Calculated properties

Q: What does MS-B86bl give for Ba₇Y₃O₂ (Cmmm)?
A: The electronic density of states near the Fermi level (within about 0.4 eV) is 1.451 states/eV per atom.

Q: What does r2SCAN+rVV10 give for ScHSSe (Cmc2₁)?
A: The volume is 21.7 Å3/atom.

Task: estimate the SevenNet-l3i5 (machine-learned potential) result for Cu₂HgSiTe₄ (Pmn2₁).
Answer: volume 28.8 Å3/atom

Task: estimate the HSE06 result for BiNbO₄ (Cmc2₁) (-2% [010] uniaxial strain).
Answer: calculated E_gap 3.63 eV
As measured, unstrained BiNbO4 (phase not stated) has a band gap of 3.5 eV.